First-principles data

With PBE0, we obtain for cubic cobalt rhodite in No. 227 a net spin moment of 0.00 μB per atom.
Calculations on Ba2PdO3 in Immm with r2SCAN+rVV10 yield a net spin moment of 0.00 μB per atom.
With r2SCAN, we obtain for orthorhombic NaCaVO4 in No. 63 a net spin moment of 0.00 μB per atom.
With r2SCAN, we obtain for ScPd4Cd3 in I4/mmm a net spin moment of 0.00 μB per atom.
Calculations on tetragonal KSn2Br5 in No. 140 with r2SCAN+rVV10 yield a net spin moment of 0.00 μB per atom.
With PBEsol, we obtain for rhombohedral HfZr4N5 in No. 166 a net spin moment of 0.00 μB per atom.
With r2SCAN, we obtain for CeMnSn in C2/m a net spin moment of 0.00 μB per atom.
Calculations on tetragonal YHfSn in No. 129 with PBEsol yield a net spin moment of 0.00 μB per atom.
With r2SCAN+rVV10, we obtain for orthorhombic ScSbO4 in No. 60 a net spin moment of 0.00 μB per atom.
With LDA, we obtain for Zr4AlC3 in P63/mmc a net spin moment of 0.00 μB per atom.
Calculations on PbTi2O5 in Pmmn with r2SCAN+rVV10 yield a net spin moment of 0.00 μB per atom.
With r2SCAN+rVV10, we obtain for monoclinic TbAs3Te6 in No. 11 (remark: 4f moments left out) a net spin moment of 0.00 μB per atom.
Calculations on Na2SnO2 in P-1 with r2SCAN+rVV10 yield a net spin moment of 0.00 μB per atom.
Calculations on tetragonal Mg2GeSe4 in No. 121 with r2SCAN+rVV10 yield a net spin moment of 0.00 μB per atom.
With r2SCAN, we obtain for LiRh3 in Imm2 a net spin moment of 0.00 μB per atom.
Calculations on ScCuIn2 in Cmcm with r2SCAN yield a net spin moment of 0.00 μB per atom.